| compound | symmetry | method | remark | highest magnetic moment on any atom [Bohr magnetons] | magnetisation μ_0M [T] | modulus of the electron spin polarization P(E_F) [%] | energetic preference for ferromagnetism over the lowest-lying alternative ordering [meV per magnetic atom] |
|---|---|---|---|---|---|---|---|
| calcium praseodymium cobalt oxide (CaPrCo2O6) | R32 | r2SCAN | 4f moments left out | 1.59 | 0.39 | 52 | 7 |